{"formula": "thallium molybdate", "sg": "C2", "xc": "DFT (r2SCAN)", "electron DOS effective mass [m_0]": 6.6, "NC (300 K) [cm^-3]": 4.3e+20, "energy offset of the second conduction band from the first [eV]": 0.18, "effective mass of a hole (m*h) [m_0]": 1.4, "hole DOS mass mdh [m_0]": 1.4, "valence band effective density of states Nv at 300 K [cm^-3]": 4.2e+19}
{"formula": "Sr₃AgO₄", "sg": "P4/mmm", "xc": "DFT (r2SCAN)", "site-averaged Ag spin moment (incl. induced contributions) [μ_B]": 0.98}
{"formula": "Ti5Ta5Si6", "sg": "Amm2", "xc": "DFT (r2SCAN)", "imaginary part of the interband dielectric function at 3 eV": 14, "imaginary part of the interband dielectric function at 5 eV": 9.7}
{"formula": "KPuBr₅", "sg": "C2/c", "xc": "r2SCAN+rVV10 shifted to the HSE06 gap", "n∞": 1.96, "high-frequency relative permittivity": 3.85, "index of refraction at 589 nm": 2.36, "long-wavelength Δn": 0.190, "589 nm birefringence": 0.700, "photon energy hν at the 1 per micron onset of direct absorption [eV]": 2.08}
{"formula": "V₂MnFe", "sg": "P4/mmm", "xc": "DFT (r2SCAN)", "Mn NQCC (absolute value) [MHz]": 4.33, "frequency of the uppermost Mn NQR line [MHz]": 1.30, "EFG Vzz (Fe) [×10²¹ V/m²]": 0.77, "ηQ(Fe)": 0.00}
{"formula": "La₂MgPd₅", "sg": "I4mm", "xc": "DFT (r2SCAN)", "maximum ρλ over the transport axes [×10⁻¹⁶ Ω m²]": 30.4}
{"formula": "RbAgPu₂Se₄", "sg": "Cmcm", "xc": "r2SCAN+rVV10", "Pu spin moment magnitude (with SOC) [μ_B]": 4.67, "total ms (with SOC) [μB per formula unit]": 9.73}
{"formula": "M-type terbium tantalate", "xc": "DFT (r2SCAN)", "remark": "4f levels left out", "energy above the ground-state hull [meV/atom]": 0.0, "density [g cm⁻³]": 9.04, "DFT+SOC formation energy [eV per atom]": -3.555}
{"formula": "C8H4F3N", "sg": "P21/c", "xc": "hybrid DFT (HSE06)", "theoretical band gap [eV]": 4.77}
{"formula": "RbCuSe4", "sg": "P212121", "xc": "r2SCAN+rVV10", "EFG Vzz (Rb) [×10²¹ V/m²]": -2.40, "ηQ(Rb)": 0.45, "Rb NQCC (absolute value) [MHz]": 7.76, "frequency of the uppermost Rb NQR line [MHz]": 4.01, "EFG Vzz (Cu) [×10²¹ V/m²]": -2.41, "ηQ(Cu)": 0.48}
{"formula": "RbBaPSe₄", "sg": "P2₁/m", "xc": "hybrid DFT (HSE06)", "theoretical band gap [eV]": 2.33}
{"formula": "KYb(SO₄)₂", "sg": "P1̄", "xc": "hybrid DFT (HSE06)", "theoretical Eg (direct) [eV]": 4.07}
{"formula": "Mn₈N", "sg": "I4/mmm", "xc": "r2SCAN+SOC", "orbital contribution to the N magnetic moment with spins oriented along the c axis [μ_B]": -0.002, "nitrogen orbital moment m_orb for S ∥ a [μ_B]": 0.001}
{"formula": "KMo3O6(PO4)2", "sg": "P21/m", "xc": "r2SCAN+U", "electron band mass [m_0]": 8.10}
{"formula": "ordered VI₁.₅Br₀.₅", "sg": "C2/m", "xc": "r2SCAN+U+rVV10", "bulk/shear modulus ratio": 1.61, "longitudinal acoustic velocity [km/s]": 2.62, "shear sound velocity [km/s]": 1.53, "average sound velocity [km/s]": 1.70, "Debye temperature [K]": 160, "lower limit of lattice thermal conductivity [W m-1 K-1]": 0.32}
{"formula": "C₁₇H₁₈BrO₂P", "sg": "P1̄", "xc": "r2SCAN+rVV10", "formation enthalpy [eV per atom]": -0.14}